DFT results

compound & symmetry & case & theory & remark & result \\
\hline
PtSi & Pnma & Ti on Pt's site & RPBE & not checked against measurements; the crystal distorts easily, so it may depend on the cell & formation energy relative to the most stable Ti site in the extreme Pt-rich limit, where a native defect has zero formation energy 0.00 eV; formation energy relative to the most stable Ti site in the extreme Si-rich limit, where a native defect has zero formation energy 0.00 eV; formation energy relative to the most stable Ti site, at the midpoint of the chemical potential range 0.00 eV \\
wurtzite Al₀.₇₅Sc₀.₂₅N in which Mg replaces 4.17% of the cations and O replaces 4.17% of the anions & - & stress-free, one quasi-random Al34Sc12Mg2N46O2 cell & r2SCAN+rVV10 & - & static dielectric constant in the c-plane, strain-clamped 9.02; κ_33 (static, fixed strain) 12.15 \\
gas-phase dissociative ionization e⁻ + Bi(NMe2) → Bi + NMe2⁺ + 2 e⁻ & - & - & r2SCAN-D4//ωB97X-D3(BJ) & not checked against measurements; a ground state's spin is unsure; the ion is taken intact, though it has a lower isomer & thermodynamic threshold energy at 0 K 10.05 eV \\
non-crystalline InGaZnO₄ & - & O atom (bonded to 2 In, 1 Ga and 1 Zn; 3.32 Å from the defect) at an O vacancy holding one H (charge -1; as H on metal; the missing O was bonded to 1 In, 1 Ga and 1 Zn; nearest metals In at 1.5 Å, Ga at 1.6 Å, Ga at 2.6 Å, Ga at 3.5 Å and Ga at 3.6 Å) & HSE06 on r2SCAN geometries & such values missed their lab check; a learned potential made the glass; the structure isn't a minimum in HSE06; metals trap two of the electrons, and in HSE06 such forms are almost never as stable as charge +1 & nuclear quadrupole coupling constant C_Q of ¹⁷O 1.39 MHz \\
F/Cu(110) with 16.7 F atoms nm⁻² adsorbed on the originally clean surface & - & reaction F(g) → F(surface), 0.72 nm² cell & rev-vdW-DF2//r2SCAN+rVV10 & r2SCAN+rVV10 missed its lab check; a rebuilt layer, which a real surface needn't reach & coverage-averaged reaction energy, 0 → this coverage -3.82 eV \\
hydroxylated (1̄11)-oriented monoclinic HfO₂ surface with 2.3 × 10¹⁴ terminal and 2.3 × 10¹⁴ bridging OH per cm² & - & band of the O-H stretch of OH bonded to two Hf (the higher in wavenumber of 2 such; one mode per cell) at the reacting site after the step O-HfCl3* + H2O → O-HfCl2(OH)* + HCl (earlier: HfCl4 binds at O-H and loses Cl as HCl), 1.3 nm² cell & rev-vdW-DF2 & not checked against measurements; the product may have lower forms & IR intensity per cell from the dynamic dipole normal to the surface 0.7 km/mol \\
F in place of one Si atom 5.1 Å below the Si-terminated C49-TiSi2(021) surface & - & axes a < c < b & r2SCAN+rVV10 on rescaled rev-vdW-DF2 geometries & the same calculation in rev-vdW-DF2 missed its lab check on pure metals; the real surface would probably be partly covered by its own adatoms & E_f(F_Si) vs. HF(g) − 0.5 H₂(g) and solid Si 2.08 eV \\
amorphous Al₂O₃ surface with F at an areal density of 7.2 atoms/nm² & - & F atom (bonded to Si, and to Al of the surface; F-Si 1.73 Å, F-surface Al 1.98 Å) of intact adsorbed SiF4, coverage 0.90 per nm² & r2SCAN on r2SCAN+rVV10 geometries & one small patch, and a learned potential made the glass; the surface is metastable, as it has a lower form; at best metastable, as a reacted form is lower; a bond of the surface opens & ground-state partial charge on F from Bader analysis -0.86 e; Bader charge on F in the core-hole state, including the charge of the hole -0.06 e; increase in the adsorbate's Bader electron population with the core hole (an overestimate of the charge transfer) 0.15 \\
unsupported (1̄11) nanosheet comprising 8 cationic layers of m-Hf₀.₅Zr₀.₅O₂ (P21/c) & - & Hf and Zr in alternate planes, with 4 × (O replaced by 2 F) on each face per 44 Å² cell & r2SCAN+rVV10 & not checked against measurements & mean M–(μ_3-O) bond distance on the face with the higher vacuum energy level 2.06 Å; average Bader charge of O bonded to 3 cations at the surface with the higher vacuum level -1.26 e; mean M–(μ_4-O) bond distance on the face with the higher vacuum energy level 2.20 Å; average Bader charge of O bonded to 4 cations at the surface with the higher vacuum level -1.33 e \\
8-formula-unit anatase TiO₂ supercell with 2 Te substituted for Ti & - & one quasi-random cell, stress-free & HSE06 on r2SCAN+rVV10 geometries & the same calculation in r2SCAN+rVV10 missed its lab check; these methods wrongly put other TiO2 phases below rutile & energy relative to rutile -166.5 meV per formula unit \\
bare W(110) & - & reaction Hf(NMe2)4 → C8H23HfN4* + H* (by C-H scission; Hf(NMe2)4 = tetrakis(dimethylamido)hafnium) at a full inhibitor layer of ethanethiol (bound by EtSH → C2H5S* + ½ H2; 6.1 per nm²), 1.48 nm² cell & r2SCAN+rVV10 & not checked against measurements; other bonds change too; the inhibitors move aside, over an unknown barrier & reaction energy to the adsorbed products, relative to the separated reactants 1.34 eV \\
α-As₂Te₃ & C2/m, No. 12 & hydrogen-for-tellurium substitution, on the 4i site with 3 As neighbours at a mean 2.80 Å & r2SCAN+rVV10 & - & Q_Bader(H), q = +1 -0.24 e; Q_Bader(H), q = -1 -0.24 e \\
wurtzite GaN with B on 8.33% of the cation sites & - & stress-free, one quasi-random Ga44B4N48 cell, lowest unconstrained path found for polarization reversal in 48 formula units & HSE06 on r2SCAN+rVV10 geometries & not checked against measurements & activation barrier for ferroelectric switching 105.3 meV per formula unit \\
ZrB2 & P6/mmm & AlB2-type structure, in shear on (11-20) along [0001], other stresses relaxed & DFT (r2SCAN) & past the first instability in r2SCAN & shear force per unit deformed area at 24.5% shear strain 47.1 GPa; shear force per unit deformed area at 28% shear strain 48.6 GPa; shear force per unit deformed area at 31.5% shear strain 48.3 GPa; shear force per unit deformed area at 35% shear strain 46.3 GPa \\
dissociative electron ionisation of an isolated IrOI₂ molecule giving neutral IrI₂, O⁺ and 2 outgoing electrons & - & - & PBE0-D3(BJ)//ωB97X-D3(BJ) & not checked against measurements & thermodynamic threshold energy at 0 K 18.17 eV \\
BH₂OC(CH₃)(CHC(CH₃)(O)) on the (111) surface of nickel & - & - & detailed balance with unit sticking on r2SCAN+rVV10//rev-vdW-DF2 & the same calculation in rev-vdW-DF2 missed its lab check on binding energies & log10 of the desorption rate constant in s⁻¹ at 200 °C -3.5; log10 of the desorption rate constant in s⁻¹ at 300 °C 0.5; log10 of the desorption rate constant in s⁻¹ at 400 °C 3.2 \\